Computed values

crystal; case; method; remark; energy of reaction [eV]; reaction energy into the product at the optimal site identified [eV]
bare (101) surface of anatase TiO₂; "reaction MoO2Cl* → MoO2* + Cl* (further dissociation; following MoO2Cl2 → MoO2Cl* + Cl*; the grafted Mo is bonded to two O of the surface), 1.16 nm² cell"; r2SCAN+rVV10; not checked against measurements; 0.00; -0.21